First-principles data

We ran DFT-r2SCAN on SrCa₆Mg₆ (Immm, no. 71) and found that its unscreened intraband plasma energy is 4.10 eV, its lowest bare plasma energy over all polarisations is 3.57 eV, its lowest plasmon energy is 9.40 eV, its −ε1/ε2 at 633 nm is 2.1, its percentage of solar radiation absorbed by an opaque slab is 21 % and its visible light transmittance of a 10 nm film is 55 %.

We ran DFT-HSE06 on NaTl2TiBr6 (P-1) and found that its theoretical bandgap is 2.40 eV.